* hydroxylated monoclinic HfO2(-111), with 2.3 terminal OH and 2.3 bridging OH per nm², surface Hf atom (bonded to 6 O, and to Cl of the adsorbate; 1.9 Å below the adsorbate-free surface's top heavy atom; one of 2 alike) beside intact adsorbed WCl6, coverage 0.76 per nm²: r2SCAN+rVV10 (remark: at best metastable, as a reacted form is lower; a bond of the surface opens) minimum bond distance r_min(Hf–O) 2.01 Å, longest Hf–O bond 2.30 Å, d(Hf–Cl_ads) 2.79 Å